Computed values

compound; space group; method; directionally averaged hole effective mass (harmonic mean) [mₑ]; median of the optical transition energies [eV]
Ruddlesden-Popper Ba2SnO4; I4/mmm; PBEsol; 1.698; 8.121